Calculated properties

At the r²SCAN level, the (113) surface plane of Fe4AlSi3 [P4/mmm, No. 123] (no spin) shows a surface energy of 2.73 J/m2. According to r²SCAN, the (02-21) surface of La5Y3O12 [P3m1] has a surface energy of 0.85 J/m2. According to r²SCAN, the (100) surface of Fe3CrN4 [P-4m2] has a surface energy of 1.68 J/m2. According to r²SCAN, the (201) surface of KHfO(AsO4) [Pna21] (remark: perhaps lowered by a distortion) has a surface energy of 0.98 J/m2. According to r2SCAN+rVV10, the (10-12) surface plane of (CS2)(S12) [R-3m, No. 166] has a surface energy of 0.14 J/m2. According to r²SCAN, the (120) surface plane of Bi2WO6 [P212121, No. 19] has a surface energy of 0.49 J/m2. At the PBEsol level, the (0001) surface plane of MAX-phase Cr2GeC shows a surface energy of 2.05 J/m2. According to r²SCAN, the (001) surface plane of AcRhSi3 [C2/m, No. 12] (another cut) has a surface energy of 1.23 J/m2. At the r2SCAN+rVV10 level, the (10-2) surface plane of Cs2AuH2 [P21/m, No. 11] shows a surface energy of 0.23 J/m2. At the r²SCAN level, the (20-21) surface plane of TaIr7 [P-6m2, No. 187] shows a surface energy of 2.80 J/m2. At the r²SCAN level, the (20-21) surface plane of hexagonal ZrP [P63/mmc, No. 194] shows a surface energy of 1.56 J/m2. At the r²SCAN level, the (100) surface plane of Sr3SiO5 [P4/ncc, No. 130] shows a surface energy of 1.03 J/m2.